First-principles data

In4GaPAs4 (Cm) / DFT (r2SCAN) / cell parameter a 13.99 angstrom / b-axis lattice constant 4.227 angstrom / cell length c 10.36 angstrom / angle β between the conventional lattice vectors a and c 119.4 °
In3B3P5As (P3m1) / HSE12s / N(E) within ~0.4 eV of EF 0.038 states/eV per atom